Simulation summary

Task: estimate the r2SCAN result for tetragonal RbMg4Sb3 (space group #123) (+0.5% uniaxial deformation along [001]).
Answer: average volume per atom 31 Å³/atom

Q: What does PBEsol give for orthorhombic MoNi3Ge2Si2 (space group #38)?
A: The average volume per atom is 13 Å³/atom.

Q: What does LDA give for ZrSi4C3Ge2 (space group Imm2)?
A: The average volume per atom is 15 Å³/atom.

Task: estimate the PET-OMat-S (machine-learned potential) result for PtTeSe (space group Pmn21).
Answer: average volume per atom 24 Å³/atom

Task: estimate the PET-MAD-S 1.6+D3(BJ) (machine-learned potential) result for monoclinic InAl3P2SbAs (space group #8) ((100) biaxial strain, ε = -2%).
Answer: average volume per atom 23 Å³/atom

Q: What does HISS give for ScPd3B (space group Pm-3m)?
A: The average volume per atom is 15 Å³/atom.

Q: What does BEEF-vdW give for orthorhombic silicon monotelluride (SiTe) (space group #36) (input geometry: Cmc2_1, No. 36)?
A: The average volume per atom is 30 Å³/atom.

Task: estimate the HSE06 result for orthorhombic YZrNO2 (space group #24).
Answer: average volume per atom 13 Å³/atom

Task: estimate the PET-OMat-S (machine-learned potential) result for monoclinic Rb2Na2AuBr2Cl (space group #10).
Answer: average volume per atom 36 Å³/atom

Task: estimate the vdW-DF result for rhombohedral Na5H4F (space group #166) ((0001) biaxial strain, ε = +1%).
Answer: average volume per atom 14 Å³/atom

Q: What does PET-MAD-S 1.6 (machine-learned potential) give for cubic ZnRh7 (space group #225)?
A: The average volume per atom is 14 Å³/atom.

Task: estimate the PBEsol result for cubic LiAg2 (space group #227).
Answer: average volume per atom 19 Å³/atom